- TaNb4C4N in C2/m, #12: r2SCAN shear modulus 199 GPa, Young's modulus E 493 GPa
- TiRuTe in F-43m: r2SCAN shear modulus 59 GPa, Young's modulus E 159 GPa
- ZnTe2 in Pa-3, #205: r²SCAN+rVV10 shear modulus 21 GPa, Young's modulus E 56 GPa
- K2PrSbS4 in C2, #5: r2SCAN shear modulus 23 GPa, Young's modulus E 57 GPa
- Ta10Ga5GeC2 in Pmma, #51: r2SCAN shear modulus 129 GPa, Young's modulus E 321 GPa
- calcium magnesium nitride (CaMg2N2) in P-3m1, #164: r2SCAN shear modulus 82 GPa, Young's modulus E 198 GPa
- Au6SnGe3Si6P12 in R3m, #160: r2SCAN shear modulus 45 GPa, Young's modulus E 117 GPa
- Mg4Cd2SeS5 in P3m1: r2SCAN shear modulus 19 GPa, Young's modulus E 50 GPa
- TiMo3N4 in P63mc: r2SCAN shear modulus 161 GPa, Young's modulus E 413 GPa
- tetragonal sodium tetrahydridoborate in P42/nmc, #137: r²SCAN+rVV10 shear modulus 13 GPa, Young's modulus E 34 GPa
- Zn3BeSe4 in I-42m, #121: r²SCAN+rVV10 shear modulus 35 GPa, Young's modulus E 90 GPa
- PON in I41/a: r2SCAN shear modulus 32 GPa, Young's modulus E 59 GPa
- CaSnWO6 in P312, #149: r2SCAN shear modulus 50 GPa, Young's modulus E 129 GPa
- SrPdO3 in Pnma: r²SCAN+rVV10 shear modulus 70 GPa, Young's modulus E 183 GPa
- TiMo2C2 in P-3m1, #164: r2SCAN shear modulus 139 GPa, Young's modulus E 359 GPa
- WMoSe2S2 in P-6m2, #187: r²SCAN+rVV10 shear modulus 39 GPa, Young's modulus E 95 GPa
- Ba4Bi2Cd2O10(O2) in P1, #1: r2SCAN shear modulus 38 GPa, Young's modulus E 100 GPa
- Sc2HfSe6 in P-31m, #162: r²SCAN+rVV10 shear modulus 12 GPa, Young's modulus E 31 GPa
- Cr2MnC3 in P-62m, no spin: r2SCAN shear modulus 267 GPa, Young's modulus E 646 GPa
- RuRhIn2 in Fm-3m, #225: r²SCAN+rVV10 shear modulus 91 GPa, Young's modulus E 234 GPa
- Li3BiTe in I4/mmm, #139: r²SCAN+rVV10 shear modulus 11 GPa, Young's modulus E 30 GPa
- LuZn2AuTe4 in R3m: r²SCAN+rVV10 shear modulus 19 GPa, Young's modulus E 52 GPa
- BaPd3Ge2 in P6/mmm, #191: PBEsol shear modulus 31 GPa, Young's modulus E 84 GPa
- CsRb2TlRe4Te10 in R3, #146: r²SCAN+rVV10 shear modulus 9 GPa, Young's modulus E 24 GPa
- K3GeBS5 in P-1: r2SCAN shear modulus 4 GPa, Young's modulus E 11 GPa
- GeWO4 in C2/m, #12: r2SCAN shear modulus 141 GPa, Young's modulus E 363 GPa
- tungsten monoboride (WB) in Pnma, #62: r2SCAN shear modulus 155 GPa, Young's modulus E 407 GPa; vs expt.: WB (β, orthorhombic Bf CrB-type, Cmcm): Young's modulus = 608 GPa
- Ni3ZnN in P63/mmc, #194: r2SCAN shear modulus 57 GPa, Young's modulus E 156 GPa
- trimagnesium diarsenide (Mg3As2) in Fdd2, #43: r²SCAN+rVV10 shear modulus 32 GPa, Young's modulus E 80 GPa
- ZnMo2O4 in Imma, #74: r²SCAN+U shear modulus 45 GPa, Young's modulus E 123 GPa
- K23Bi9O24 in Cm, #8: r²SCAN+rVV10 shear modulus 17 GPa, Young's modulus E 43 GPa
- PbBi4Sb4Se in I4, #79: r²SCAN+rVV10 shear modulus 14 GPa, Young's modulus E 39 GPa